{"formula": "gas-phase dissociative electron attachment e⁻ + VO(OMe)3 → V(OMe)3⁻ + O", "xc": "PBE0-D3(BJ)//ωB97X-D3(BJ)", "remark": "not checked against measurements", "thermochemical threshold energy at 0 K [eV]": 5.14}